Relaxed structures from a DFT study of interstitial H near the interface of amorphous HfO2 on monolayer WSe2

They can include metastable forms and reference structures, such as a clean host or a free molecule. Learned potentials proposed many of the starting structures, and made any amorphous part.

A periodic cell (H17Hf100O208Se64W32, net moment 1 μB), relaxed in HSE06+D3(BJ):
421
Lattice="13.1978 11.4296 0 -13.1978 11.4296 0 0 0 20.1295" pbc="T T T"
H -3.262 18.475 0.43
Se -4.357 17.921 1.383
Se -4.504 6.423 1.545
Se -2.82 14.951 1.55
Se 7.026 14.966 1.55
Se -2.823 3.535 1.56
Se 0.442 3.537 1.595
Se 3.709 3.515 1.63
Se -1.191 6.398 1.577
Se 2.073 6.408 1.61
Se 5.359 6.387 1.591
Se -9.5 9.3 1.632
Se -6.147 9.288 1.577
Se -2.837 9.271 1.575
Se 0.442 9.26 1.601
Se 3.699 9.296 1.621
Se 7.05 9.291 1.558
Se 10.388 9.3 1.576
Se -11.126 12.105 1.638
Se -7.835 12.14 1.622
Se -4.492 12.116 1.559
Se -1.19 12.115 1.594
Se 2.071 12.103 1.627
Se 5.365 12.137 1.611
Se 8.716 12.121 1.553
Se 12.015 12.123 1.601
Se 3.706 14.944 1.619
Se -6.17 14.984 1.571
Se 0.448 14.966 1.592
Se -1.149 17.824 1.59
Se 2.079 17.84 1.617
Se 5.337 17.831 1.579
Se 0.451 20.694 1.608
W -1.21 2.594 3.25
W -2.854 5.448 3.2
W 0.421 5.444 3.247
W 3.704 5.44 3.248
W -6.159 5.453 3.182
W -7.819 8.332 3.21
W -4.5 8.322 3.209
W -1.211 8.298 3.237
W 5.386 8.332 3.198
W 8.713 8.322 3.172
W -6.143 11.187 3.228
W -2.853 11.169 3.232
W 7.063 11.186 3.214
W 10.35 11.183 3.238
W -4.49 14.031 3.195
W -1.208 14.02 3.242
W 5.39 14.044 3.246
W 8.702 14.028 3.195
W -2.845 16.875 3.176
W 3.712 16.864 3.244
W -1.201 19.731 3.242
W 2.064 2.579 3.279
W 2.081 8.312 3.265
W -12.766 11.156 3.285
W -9.47 11.174 3.294
W 0.432 11.154 3.275
W 3.728 11.174 3.28
W -7.808 14.039 3.262
W 2.068 14.004 3.273
W -6.2 16.855 3.259
W 0.439 16.865 3.257
W 2.084 19.742 3.276
Se -4.513 6.4 4.833
Se 5.362 6.429 4.847
Se 7.057 9.262 4.839
Se 7.077 14.999 4.843
Se -4.508 17.832 4.804
Se 5.393 17.84 4.822
Se 3.714 3.545 4.906
Se -2.876 3.561 4.87
Se 0.414 3.556 4.916
Se -1.235 6.395 4.892
Se 2.055 6.397 4.894
Se 0.424 9.243 4.917
Se -9.443 9.25 4.921
Se -6.152 9.267 4.862
Se -2.863 9.26 4.885
Se 3.758 9.252 4.905
Se 10.328 9.256 4.876
Se -11.124 12.112 4.947
Se -7.775 12.14 4.918
Se -4.493 12.141 4.873
Se -1.225 12.122 4.907
Se 2.076 12.105 4.938
Se 5.428 12.142 4.901
Se 8.697 12.141 4.875
Se 11.974 12.126 4.917
Se -6.117 14.967 4.879
Se -2.87 14.994 4.861
Se 0.418 14.973 4.916
Se 3.719 14.967 4.901
Se -1.237 17.816 4.888
Se 2.07 17.822 4.901
Se 0.424 20.673 4.929
H 5.828 6.641 7.048
H 2.843 5.733 7.136
H -7.361 6.641 7.051
H 2.846 17.154 7.144
H -4.709 7.035 7.322
O -7.759 14.863 7.266
O 5.452 14.864 7.264
H -4.707 18.472 7.304
H 0.367 0.351 7.545
H 0.37 11.78 7.542
O 3.534 6.092 7.7
O 0.139 10.854 7.705
O 3.543 17.522 7.696
O 0.137 22.283 7.707
O 0.944 2.09 7.772
O -2.216 2.496 7.83
O 0.946 13.517 7.774
O -2.217 13.928 7.823
O -7.056 6.298 7.9
O 6.138 6.297 7.896
O -4.8 7.718 7.994
O 8.397 7.719 7.982
Hf -7.242 13.154 8.083
Hf 5.959 13.155 8.087
O -10.38 9.384 8.192
O 2.814 9.388 8.196
O -9.179 12.393 8.275
O 4.021 12.395 8.277
O -5.236 12.772 8.444
O 7.964 12.775 8.446
O -0.109 5.046 8.485
O -0.107 16.47 8.481
Hf -0.509 3.173 8.617
O 1.042 7.67 8.557
Hf -0.51 14.598 8.616
O 1.046 19.096 8.553
Hf 4.988 4.704 8.73
Hf 4.992 16.133 8.73
O -1.264 8.627 8.914
O -7.174 11.144 8.931
O 6.026 11.143 8.927
O -1.263 20.053 8.905
O -2.524 6.386 9.03
O -2.523 17.812 9.021
Hf 2.997 7.525 9.11
Hf 0.652 9.646 9.107
Hf -10.804 13.322 9.084
Hf 2.394 13.323 9.087
Hf 3 18.953 9.109
Hf 0.651 21.072 9.106
O 3.163 3.801 9.154
O 3.165 15.233 9.15
Hf -3.195 8.248 9.314
O -8.189 8.533 9.319
O 5.008 8.534 9.316
Hf -9.124 10.48 9.279
Hf 4.075 10.482 9.279
Hf -3.284 13.44 9.339
Hf 9.915 13.442 9.348
Hf -3.194 19.674 9.302
Hf -6.373 7.475 9.482
Hf 6.825 7.474 9.473
Hf -0.465 6.691 9.561
O -4.432 15.159 9.602
O 8.766 15.162 9.61
Hf -0.465 18.117 9.554
O -3.342 11.205 9.71
O 9.858 11.21 9.715
O -7.387 14.326 9.695
O 5.811 14.327 9.697
O 8.107 9.187 9.841
O -11.097 11.398 9.808
O 2.102 11.401 9.816
O -5.093 9.187 9.85
Hf -5.399 11.218 9.873
Hf 7.802 11.218 9.869
O 0.827 2.907 10.234
O 4.099 6.075 10.199
O 0.829 14.339 10.233
O -6.711 16.893 10.19
O 6.488 16.892 10.196
O 4.102 17.503 10.201
O -1.473 1.33 10.293
O -1.902 3.637 10.322
O -1.47 12.759 10.279
O -1.902 15.065 10.32
Hf -3.281 5.176 10.589
O 1.644 6.226 10.615
O 2.246 9.035 10.626
Hf -3.282 16.603 10.582
O 1.648 17.656 10.614
O 2.25 20.464 10.621
O -4.408 7.027 10.72
O -4.409 18.454 10.707
O -0.162 10.57 10.92
O -0.158 22 10.917
Hf 2.341 4.338 11.017
Hf -5.908 14.744 11.021
Hf 7.288 14.75 11.026
Hf 2.346 15.766 11.018
O -4.833 12.867 11.079
O 8.361 12.869 11.081
O -10.025 13.546 11.118
O 3.177 13.56 11.121
O -0.079 8.008 11.198
O -2.717 8.974 11.223
O -0.077 19.439 11.189
O -2.716 20.402 11.21
O -8.899 10.756 11.342
O 4.303 10.759 11.34
Hf -2.056 11.102 11.337
Hf 11.145 11.096 11.344
O -1.641 6.069 11.392
O -1.641 17.499 11.382
O -6.817 7.839 11.574
O 6.383 7.838 11.565
O -6.125 10.486 11.691
O 7.074 10.487 11.684
Hf -0.58 2.62 11.81
Hf -11.525 10.98 11.83
Hf 1.666 10.972 11.837
Hf -0.577 14.053 11.807
Hf 5.226 6.062 11.891
Hf 5.223 17.493 11.899
O -4.37 4.351 12.106
Hf 1.719 7.721 12.129
Hf -4.753 8.742 12.073
Hf 8.448 8.737 12.061
O -4.366 15.775 12.1
Hf 1.719 19.151 12.122
O -6.922 13.318 12.287
O 6.273 13.323 12.289
O 0.856 4.198 12.391
O 3.749 4.692 12.38
Hf -8.824 12.698 12.411
Hf 4.373 12.699 12.412
O 0.859 15.63 12.392
O 3.747 16.127 12.387
O 3.819 7.803 12.462
O -6.886 15.852 12.529
O 6.31 15.856 12.539
O 3.815 19.232 12.466
Hf -7.926 9.359 12.606
Hf 5.279 9.36 12.597
O 0.744 1.224 12.658
Hf -1.501 7.641 12.662
O -1.948 12.649 12.743
O 0.741 12.655 12.661
Hf -1.499 19.068 12.652
O 11.254 12.641 12.76
O -3.831 10.653 12.888
O 9.369 10.654 12.88
Hf -5.57 11.942 13.123
Hf 7.627 11.944 13.116
O 1.353 9.469 13.174
O 1.35 20.906 13.169
O -1.449 3.686 13.33
O -10.267 11.59 13.336
O 2.929 11.591 13.335
O -1.441 15.115 13.332
O -3.461 8.057 13.523
O -3.457 19.473 13.501
O 0.439 7.023 13.568
O -7.609 11.282 13.616
O 5.592 11.283 13.613
O 0.442 18.454 13.563
O -6.063 8.922 13.699
O 7.145 8.922 13.687
O -1.273 9.486 13.7
O -1.281 20.923 13.681
O -4.644 13.675 13.775
O 8.553 13.676 13.775
Hf -5.349 15.653 13.922
Hf 7.852 15.654 13.929
O -9.516 13.896 13.972
O 3.683 13.895 13.975
Hf -0.01 5.015 14.121
O -5.217 6.22 14.116
O -1.778 6.185 14.149
O 5.243 6.305 14.055
Hf -0.002 16.445 14.127
O -5.214 17.648 14.094
O -1.77 17.612 14.143
O 5.237 17.737 14.066
Hf -2.681 2.379 14.262
Hf -2.679 13.807 14.255
Hf 4.301 4.344 14.415
Hf 4.305 15.77 14.421
Hf -11.329 12.964 14.455
Hf 1.866 12.96 14.457
O 2.727 5.579 14.619
O -8.4 8.991 14.635
O 4.814 8.989 14.625
O 2.725 17 14.631
O 0.657 3.101 14.838
Hf -2.946 10.007 14.782
Hf 10.244 10.019 14.773
O 0.662 14.536 14.845
O -3.601 4.244 15.144
Hf -6.568 7.536 15.093
Hf 6.633 7.534 15.076
Hf 0.348 9.396 15.089
O -5.525 11.364 15.111
O 7.682 11.354 15.104
O -6.946 15.299 15.08
O 6.256 15.298 15.087
O -3.603 15.674 15.137
Hf 0.345 20.847 15.064
Hf -3.455 6.487 15.174
Hf -3.451 17.917 15.155
Hf 3.513 7.28 15.264
O -2.976 12.06 15.294
O 10.198 12.067 15.312
Hf 3.501 18.703 15.274
O -11.964 11.237 15.443
O 1.227 11.241 15.446
Hf -7.577 10.735 15.562
Hf 5.629 10.733 15.558
O 2.083 8.593 15.778
O 2.031 19.986 15.782
O -3.029 19.774 15.934
O -3.012 8.335 15.959
O -1.268 10.303 16.044
O -1.268 21.749 16.016
O -1.712 2.581 16.112
O -0.067 5.167 16.139
O -1.713 14.016 16.107
O -0.066 16.606 16.152
O -5.246 6.875 16.449
O -8.004 7.092 16.421
O 5.203 7.092 16.41
O -5.245 18.284 16.424
O 2.279 2.072 16.47
O 4.233 3.951 16.518
O 2.281 13.504 16.472
O 4.241 15.382 16.524
O -6.539 9.358 16.607
O 6.671 9.354 16.596
O 6.078 12.558 16.647
O -7.131 12.562 16.651
O -0.252 7.993 16.798
O -9.184 11.076 16.818
O 4.021 11.077 16.812
Hf 0.227 3.211 16.901
Hf -4.904 12.198 16.941
Hf 8.307 12.193 16.933
O -5.071 14.278 16.882
O 8.133 14.271 16.883
Hf 0.23 14.642 16.905
O -0.333 19.442 16.856
O -3.023 5.819 17.103
O 2.965 6.596 17.094
Hf -1.806 11.999 17.139
Hf 11.391 11.993 17.149
Hf -7.004 14.815 17.071
Hf 6.203 14.818 17.08
O -3.006 17.252 17.087
O 2.959 18.027 17.107
O -3.601 10.601 17.162
O 9.618 10.59 17.176
Hf -3.109 3.711 17.28
Hf -3.114 15.141 17.267
Hf -11.253 11.586 17.41
Hf 1.948 11.584 17.406
O 0.078 1.182 17.596
O 0.077 12.615 17.594
Hf 1.69 8.011 17.835
Hf -2.448 8.918 17.825
Hf 1.672 19.433 17.848
Hf -2.403 20.325 17.795
Hf -0.813 6.136 17.883
Hf -0.832 17.549 17.903
O -3.24 13.103 17.991
O 9.963 13.101 18.003
O -6.754 16.567 18.031
O 6.453 16.571 18.041
Hf 3.212 3.117 18.076
Hf 3.216 14.541 18.076
O -1.298 4.106 18.16
Hf 4.734 6.483 18.237
O -1.305 15.524 18.167
Hf 4.736 17.913 18.247
Hf -5.036 6.426 18.323
O 1.381 9.956 18.298
Hf -5.053 17.852 18.297
O 1.381 21.382 18.299
O 1.421 3.769 18.353
Hf -8.116 11.933 18.426
Hf 5.091 11.928 18.42
O 1.425 15.197 18.357
O -5.893 11.476 18.544
O 7.317 11.472 18.538
O -4.344 8.375 18.628
O 8.859 8.359 18.598
Hf -6.138 9.428 18.565
Hf 7.079 9.427 18.552
O -1.471 10.545 18.713
O 11.753 10.523 18.699
O -7.974 14.004 18.657
O 5.231 14.001 18.658
O -10.084 12.564 18.784
O 3.122 12.561 18.78
O -4.206 4.57 18.942
O 0.797 6.622 18.875
O -1.923 7.409 18.912
O -6.739 7.489 18.923
O 6.458 7.491 18.907
O 3.611 8.088 18.947
H -0.528 10.412 18.905
O -4.204 16.009 18.93
O 0.786 18.044 18.886
O -1.951 18.819 18.947
H -0.498 21.823 18.881
O 3.595 19.514 18.956
O 3.632 4.963 19.141
O 3.636 16.39 19.145
H 2.715 5.276 19.239
H -9.108 8.912 19.178
H 4.114 8.914 19.165
O -7.942 10.096 19.179
O 5.268 10.092 19.168
H 2.717 16.699 19.239
H -4.723 15.438 19.506
H 8.474 15.424 19.513

A periodic cell (H17Hf100O208Se64W32, charge -1), relaxed in HSE06+D3(BJ):
421
Lattice="13.1978 11.4296 0 -13.1978 11.4296 0 0 0 20.1295" pbc="T T T"
Se -4.557 6.383 1.545
Se 6.968 14.923 1.542
Se -2.885 3.492 1.558
Se 0.381 3.497 1.598
Se 3.646 3.477 1.629
Se -1.245 6.355 1.585
Se 2.014 6.367 1.627
Se 5.271 6.354 1.599
Se -6.199 9.246 1.573
Se -2.891 9.229 1.579
Se 0.387 9.215 1.611
Se 3.638 9.249 1.638
Se 6.984 9.232 1.595
Se 10.301 9.221 1.58
Se -9.559 9.262 1.613
Se -11.188 12.066 1.629
Se -7.892 12.098 1.618
Se -4.548 12.071 1.559
Se -1.25 12.07 1.595
Se 2.013 12.056 1.629
Se 5.302 12.096 1.619
Se 8.645 12.074 1.55
Se 11.945 12.077 1.591
Se -6.237 14.925 1.561
Se -2.887 14.921 1.559
Se 0.379 14.92 1.58
Se 3.646 14.903 1.606
Se -4.574 17.798 1.561
Se -1.263 17.788 1.561
Se 2.01 17.799 1.591
Se 5.284 17.792 1.564
Se 0.378 20.652 1.591
W -1.274 2.547 3.247
W -6.218 5.412 3.174
W -2.913 5.404 3.202
W -7.879 8.291 3.197
W -4.558 8.281 3.211
W -1.269 8.255 3.245
W 5.312 8.284 3.227
W 8.64 8.273 3.216
W -6.201 11.143 3.225
W -2.911 11.129 3.237
W 6.997 11.148 3.224
W 10.282 11.129 3.226
W -4.555 13.982 3.197
W -1.27 13.977 3.241
W 5.328 14.008 3.242
W 8.64 13.984 3.192
W -6.223 16.837 3.202
W -2.915 16.833 3.203
W 0.36 16.832 3.227
W 3.648 16.826 3.224
W -1.267 19.683 3.234
W 2.005 2.535 3.279
W 0.362 5.399 3.258
W 3.646 5.39 3.262
W 2.021 8.27 3.284
W -12.83 11.112 3.272
W -9.531 11.132 3.283
W 0.371 11.113 3.279
W 3.668 11.132 3.291
W -7.871 14.001 3.256
W 2.007 13.968 3.264
W 2.02 19.701 3.253
Se -4.576 6.356 4.831
Se 5.328 6.364 4.842
Se 7.018 14.96 4.837
Se -4.568 17.785 4.847
Se 5.328 17.8 4.808
Se -2.938 3.515 4.868
Se 0.351 3.504 4.918
Se 3.656 3.491 4.915
Se -1.298 6.35 4.899
Se 1.997 6.349 4.911
Se -9.508 9.205 4.903
Se -6.218 9.223 4.859
Se -2.924 9.219 4.889
Se 0.359 9.205 4.929
Se 3.69 9.214 4.929
Se 6.987 9.229 4.866
Se 10.28 9.219 4.882
Se -11.186 12.062 4.938
Se -7.835 12.098 4.91
Se -4.558 12.096 4.877
Se -1.283 12.083 4.911
Se 2.014 12.076 4.938
Se 5.366 12.112 4.907
Se 8.642 12.099 4.873
Se 11.91 12.076 4.907
Se -6.175 14.947 4.851
Se -2.93 14.942 4.869
Se 0.358 14.945 4.899
Se 3.657 14.937 4.893
Se -1.287 17.779 4.884
Se 2.001 17.781 4.875
Se 0.367 20.629 4.912
H -7.361 6.62 7.03
H 5.828 6.703 7.071
H 2.844 5.71 7.179
H 2.826 17.12 7.167
H -4.718 7.015 7.314
O -7.733 14.891 7.266
O 5.443 14.86 7.272
H -4.696 18.493 7.356
H 0.388 0.343 7.545
H 0.384 11.776 7.543
O 3.554 6.108 7.692
O 0.144 10.852 7.701
O 3.539 17.506 7.682
O 0.154 22.274 7.694
O 0.954 2.076 7.771
O -2.234 2.532 7.801
O 0.969 13.536 7.766
O -2.201 13.925 7.834
O -7.044 6.285 7.877
O 6.148 6.347 7.908
O -4.802 7.71 7.975
O 8.416 7.747 8.028
Hf -7.22 13.19 8.107
Hf 5.963 13.153 8.094
O -10.373 9.414 8.176
O 2.844 9.379 8.183
O -9.159 12.423 8.275
O 4.028 12.388 8.27
O 7.966 12.769 8.441
O -0.111 5.026 8.488
O 1.049 7.673 8.541
O -5.214 12.8 8.455
O -0.094 16.475 8.485
Hf -0.511 3.143 8.611
Hf -0.495 14.604 8.618
O 1.061 19.096 8.55
Hf 5.013 4.735 8.729
Hf 5.004 16.137 8.741
O -1.263 8.625 8.89
O -7.156 11.185 8.932
O -1.249 20.063 8.924
O -2.52 6.38 9.009
O 6.028 11.146 8.961
O -2.51 17.828 9.048
O 3.188 3.814 9.123
Hf 2.997 7.528 9.114
Hf 0.644 9.644 9.113
Hf -10.791 13.339 9.087
Hf 2.414 13.328 9.078
Hf 3.032 18.981 9.075
Hf 0.675 21.073 9.102
O -8.149 8.594 9.25
O 3.181 15.249 9.191
Hf -3.193 8.242 9.291
Hf -9.106 10.508 9.268
Hf 4.074 10.477 9.292
Hf 9.922 13.453 9.328
O 5.011 8.528 9.352
Hf -3.269 13.455 9.358
Hf -3.177 19.691 9.357
Hf -0.461 6.684 9.543
Hf -6.384 7.481 9.457
Hf 6.841 7.506 9.515
O -4.414 15.18 9.628
O 8.774 15.166 9.598
Hf -0.45 18.126 9.56
O -3.328 11.219 9.722
O 9.869 11.226 9.701
O 5.813 14.315 9.703
O -7.355 14.375 9.703
O -5.089 9.193 9.817
O -11.077 11.412 9.819
O 2.105 11.405 9.787
O 8.131 9.206 9.898
Hf -5.38 11.226 9.869
Hf 7.805 11.233 9.9
O 4.231 17.641 10.14
O -1.391 1.342 10.167
O 0.864 2.948 10.219
O 4.073 6.041 10.226
O 0.826 14.315 10.235
O 6.53 16.858 10.187
O -6.705 16.953 10.197
O -1.903 3.633 10.326
O -1.475 12.761 10.308
O -1.888 15.072 10.319
Hf -3.279 5.178 10.58
O 1.643 6.252 10.602
O 2.264 9.045 10.602
Hf -3.259 16.622 10.615
O 1.72 17.628 10.604
O 2.283 20.453 10.601
O -4.395 7.031 10.7
O -4.369 18.477 10.768
O -0.145 10.586 10.908
O -0.139 21.994 10.913
Hf 2.389 4.372 10.998
Hf 7.297 14.757 11.023
Hf 2.313 15.728 11.046
O -4.812 12.88 11.091
O 8.373 12.881 11.071
O 3.17 13.517 11.124
O -9.995 13.589 11.108
Hf -5.877 14.754 11.05
O -0.075 8.029 11.171
O -2.71 8.983 11.194
O -0.037 19.423 11.184
O -8.878 10.77 11.331
Hf 11.177 11.143 11.287
O -2.681 20.424 11.255
O -1.63 6.079 11.367
O 4.288 10.76 11.358
Hf -2.045 11.094 11.361
O -1.607 17.494 11.403
O -6.791 7.853 11.541
O 6.388 7.86 11.606
O -6.107 10.5 11.677
O 7.068 10.498 11.719
Hf -0.534 2.661 11.779
Hf -11.512 10.96 11.841
Hf 1.692 11.028 11.818
Hf -0.599 14.047 11.818
Hf 5.234 6.078 11.912
Hf 5.26 17.507 11.884
Hf -4.731 8.741 12.047
O -4.352 4.346 12.104
Hf 1.718 7.749 12.11
Hf 8.471 8.777 12.136
O -4.346 15.798 12.129
Hf 1.768 19.132 12.114
O -6.917 13.327 12.271
O 6.293 13.323 12.307
O 3.771 16.15 12.33
O 0.902 4.231 12.382
O 3.769 4.698 12.401
Hf -8.818 12.718 12.406
Hf 4.392 12.701 12.433
O 0.845 15.6 12.403
O 3.806 7.819 12.486
O -6.856 15.882 12.526
O 6.324 15.856 12.536
O 3.862 19.245 12.455
Hf -1.492 7.646 12.645
Hf -7.89 9.374 12.586
Hf 5.28 9.376 12.633
O 11.227 12.733 12.601
O 0.743 1.225 12.651
O 0.739 12.663 12.652
Hf -1.464 19.082 12.675
O -1.953 12.655 12.774
O -3.823 10.664 12.877
O 9.364 10.654 12.906
O 1.352 9.516 13.141
Hf -5.56 11.962 13.116
Hf 7.645 11.945 13.159
O 1.416 20.871 13.152
O -1.381 3.705 13.327
O -10.255 11.605 13.321
O 2.932 11.614 13.348
O -1.478 15.138 13.317
O -3.442 8.032 13.478
O 0.464 18.413 13.521
O 0.449 7.074 13.563
O -1.296 9.527 13.64
O -7.591 11.298 13.605
O 5.583 11.281 13.643
O -3.417 19.547 13.6
O -6.017 8.925 13.672
O -1.19 20.864 13.729
O 7.135 8.944 13.75
O -4.67 13.713 13.779
O 8.58 13.679 13.785
O 3.675 13.936 13.948
Hf 7.86 15.648 13.932
Hf -5.342 15.719 13.949
O -9.504 13.901 13.977
O 5.282 17.751 14.04
Hf 0.051 5.038 14.137
O -5.189 6.216 14.093
O -1.74 6.188 14.138
O 5.231 6.319 14.073
Hf -0.035 16.449 14.118
O -5.199 17.719 14.102
Hf -2.64 2.391 14.205
O -1.782 17.652 14.187
Hf -2.703 13.839 14.268
Hf 4.271 4.356 14.438
Hf 4.316 15.799 14.399
Hf -11.326 12.96 14.456
Hf 1.867 12.998 14.459
O 2.68 5.596 14.606
O -8.329 8.997 14.607
O 2.76 17.043 14.577
O 4.796 8.995 14.663
O 0.691 3.126 14.846
Hf -2.963 10.043 14.777
Hf 10.334 9.961 14.841
O 0.629 14.528 14.843
Hf 0.343 9.467 15.009
O -3.593 4.247 15.131
Hf -3.426 6.487 15.148
Hf -6.525 7.541 15.072
Hf 6.607 7.539 15.136
O -5.512 11.364 15.101
O 7.646 11.45 15.146
O 10.49 12.025 15.088
O -6.964 15.334 15.078
O 6.256 15.318 15.081
Hf 0.414 20.778 15.111
O -3.612 15.704 15.16
Hf -3.454 17.978 15.24
Hf 3.563 18.736 15.248
Hf 3.463 7.303 15.257
O -3.021 12.094 15.31
O -11.932 11.251 15.426
O 1.225 11.265 15.423
Hf -7.559 10.734 15.549
Hf 5.639 10.728 15.603
O 1.99 8.587 15.766
O 2.259 20.132 15.773
O -3.034 8.356 15.918
O -1.263 10.352 15.976
O -1.714 2.615 16.086
O -1.731 14.03 16.112
O -0.059 16.589 16.114
O -3.108 19.787 16.14
O -1.166 21.684 16.067
O -0.063 5.182 16.166
O -5.222 6.846 16.431
O -7.953 7.107 16.404
O 5.13 7.084 16.423
O 2.272 2.065 16.478
O 4.183 3.917 16.51
O 2.306 13.502 16.455
O 4.223 15.413 16.505
O -5.334 18.123 16.466
O -6.505 9.359 16.585
O -7.129 12.571 16.635
O 5.98 12.605 16.628
O 0.023 19.271 16.561
O 6.686 9.365 16.69
O 3.998 11.037 16.84
O -9.16 11.07 16.806
Hf 0.216 3.206 16.9
O -0.392 8.024 16.884
O 9.576 10.685 16.889
Hf -4.884 12.21 16.931
O -5.09 14.289 16.886
O 8.092 14.3 16.89
Hf 0.195 14.687 16.927
Hf 11.407 11.985 17.032
Hf 8.211 12.231 17.005
Hf -7.05 14.746 17.039
O -2.988 5.818 17.075
O 2.867 6.614 17.073
Hf -1.814 12.005 17.141
Hf 6.158 14.821 17.07
O -2.965 17.255 17.115
O 3.009 18.006 17.062
Hf -3.125 3.7 17.242
O -3.569 10.595 17.152
Hf -3.09 15.182 17.282
Hf -11.276 11.556 17.389
Hf 1.924 11.599 17.4
O 0.068 1.171 17.557
O 0.069 12.631 17.581
Hf 1.592 8.024 17.833
Hf -2.381 8.884 17.786
Hf -0.835 17.727 17.758
Hf 1.741 19.422 17.8
Hf -0.865 6.095 17.926
O 9.933 13.08 17.907
O -3.239 13.111 18.002
O 6.459 16.562 18.046
Hf 3.182 3.077 18.088
Hf 10.242 9.083 18.13
Hf 3.198 14.55 18.064
O -1.289 15.595 18.14
O -6.962 16.485 18.085
O -1.327 4.074 18.171
Hf 4.593 6.482 18.245
Hf 4.761 17.894 18.219
Hf -5.02 6.432 18.312
O 1.318 9.976 18.289
O 1.368 21.354 18.267
O 1.384 3.72 18.386
Hf -8.133 11.901 18.416
Hf 5.034 11.929 18.433
O 1.414 15.179 18.379
Hf -5.311 17.684 18.354
Hf -6.107 9.423 18.538
O -5.888 11.471 18.519
O 7.155 11.552 18.541
O -4.331 8.371 18.596
O 8.648 8.031 18.742
Hf 7.038 9.428 18.724
O -1.438 10.524 18.678
O 11.528 10.665 18.727
O -8.009 13.963 18.656
O 5.187 14.01 18.664
H -0.483 10.397 18.834
O -10.102 12.519 18.784
O 3.064 12.573 18.789
O 0.777 18.066 18.823
O -1.774 19.144 18.77
O -4.191 4.575 18.926
O 0.759 6.614 18.894
O -1.977 7.376 18.948
O -6.716 7.485 18.909
O 6.274 7.455 18.95
O 3.489 8.109 18.948
O -4.275 15.942 18.942
H -0.76 21.815 18.897
O 3.651 19.489 18.951
O 3.628 16.397 19.134
O 3.526 4.947 19.151
H 2.595 5.225 19.226
H -9.041 8.885 19.166
H 4.011 8.918 19.176
O -7.918 10.077 19.183
H 2.712 16.716 19.22
O 5.211 10.106 19.253
H 8.873 10.15 19.26
H -4.713 15.289 19.495
H 8.464 15.43 19.474
